At the r²SCAN level, Ir$_3$RuCo (space group C2/m, #12) shows a ΔH$_f$ of 0.0 eV atom⁻¹.